DFT results

compound, symmetry, theory, remark, result
Zn2FeWO6, P1, r2SCAN+U, -, maximum magnetic moment on an individual atom 3.41 μ_B; saturation magnetization 0.00 T; min(E_non-FM) − EFM -4 meV per magnetic atom
CsHoCoSe3, Cmcm, r2SCAN+rVV10, 4f moments left out, maximum magnetic moment on an individual atom 2.30 μ_B; saturation magnetization 0.00 T; min(E_non-FM) − EFM -53 meV per magnetic atom
Fe2OsBe2Si3, P4/mmm, DFT (r2SCAN), the magnetic order is undecided, maximum magnetic moment on an individual atom 0.37 μ_B; saturation magnetization 0.00 T; absolute value of the spin polarization at EF 0.00 %; min(E_non-FM) − EFM -1 meV per magnetic atom
Dy2AlVO6, P2_1/c, r2SCAN+U, 4f moments left out; the magnetic order is undecided, maximum magnetic moment on an individual atom 1.49 μ_B; saturation magnetization 0.00 T; min(E_non-FM) − EFM 0.0 meV per magnetic atom
ScCoSb, F-43m, DFT (r2SCAN), -, maximum magnetic moment on an individual atom 0.92 μ_B; saturation magnetization 0.00 T; absolute value of the spin polarization at EF 0.00 %; min(E_non-FM) − EFM -9 meV per magnetic atom
NiAu3O6, P3_121, r2SCAN+U, -, maximum magnetic moment on an individual atom 1.01 μ_B; saturation magnetization 0.07 T; min(E_non-FM) − EFM 3 meV per magnetic atom
Co4Pt, I4/m, DFT (r2SCAN), -, maximum magnetic moment on an individual atom 2.04 μ_B; saturation magnetization 1.58 T; absolute value of the spin polarization at EF 73 %; min(E_non-FM) − EFM 102 meV per magnetic atom
FeMoN2, P6_3/mmc, DFT (r2SCAN), -, maximum magnetic moment on an individual atom 3.35 μ_B; saturation magnetization 0.00 T; absolute value of the spin polarization at EF 0.00 %; min(E_non-FM) − EFM -28 meV per magnetic atom
ScMnCo4Al2, P4/mmm, DFT-PBEsol, -, maximum magnetic moment on an individual atom 2.56 μ_B; saturation magnetization 0.49 T; absolute value of the spin polarization at EF 91 %; min(E_non-FM) − EFM 91 meV per magnetic atom
Mn4Fe3Co8Ge, Pm-3m, DFT (r2SCAN), -, maximum magnetic moment on an individual atom 3.16 μ_B; saturation magnetization 2.04 T; absolute value of the spin polarization at EF 56 %; min(E_non-FM) − EFM 64 meV per magnetic atom
Cu2MgTi2Ta2O12, Pnnn, r2SCAN+U, -, maximum magnetic moment on an individual atom 0.69 μ_B; saturation magnetization 0.00 T; min(E_non-FM) − EFM -5 meV per magnetic atom
Sr2CdIrO6, P2_1/c, DFT (r2SCAN), -, maximum magnetic moment on an individual atom 1.17 μ_B; saturation magnetization 0.00 T; min(E_non-FM) − EFM -17 meV per magnetic atom
Gd2W4O15, P2_1/c, DFT (r2SCAN), the magnetic order is undecided, maximum magnetic moment on an individual atom 6.87 μ_B; saturation magnetization 0.00 T; min(E_non-FM) − EFM 0.0 meV per magnetic atom
TiTa2W, Fm-3m, DFT (r2SCAN), the magnetic order is undecided, maximum magnetic moment on an individual atom 0.68 μ_B; saturation magnetization 0.00 T; absolute value of the spin polarization at EF 0.00 %; min(E_non-FM) − EFM -1.4 meV per magnetic atom
CoGaAl2, Cmcm, DFT (r2SCAN), -, maximum magnetic moment on an individual atom 0.59 μ_B; saturation magnetization 0.00 T; absolute value of the spin polarization at EF 0.00 %; min(E_non-FM) − EFM -11 meV per magnetic atom
MnIr4Ga6Ge2, I4_122, DFT (r2SCAN), -, maximum magnetic moment on an individual atom 3.02 μ_B; saturation magnetization 0.00 T; absolute value of the spin polarization at EF 0.00 %; min(E_non-FM) − EFM -22 meV per magnetic atom